r²SCAN predicts that rhombohedral PtGeSTe [R3m, No. 160] has a ΔE_f of -0.04 eV/atom.

GGA-PBEsol predicts that tetragonal Mn5Co4Pd [P4/m, No. 83] has a V/N of 11.8 Å³ per atom.